Formula, Space group, System, Method, Remark, Electron effective mass m* [m₀], experimental value
brookite (TiO₂), -, +5.4% shear strain between [001] and [100], GFN1-xTB (tight binding), doubtful, 2.93, "unstrained TiO2 (anatase, I41/amd): electron mass = 1 m_e (smallest effective mass, slightly oxygen-deficient)"
rhombohedral Mg₂Zn₃Se₃Te₂, R3m, at 1 GPa, SOGGA, -, 0.10, -
monoclinic Ge₂H₁₂B₂N₂, P2₁/c, at 2 GPa, r2SCAN+rVV10, -, 0.59, -
monoclinic Sc₂GeO₅, C2/c, "+2% uniaxial strain along [010], other dimensions held", HSE06 hybrid DFT, -, 0.66, -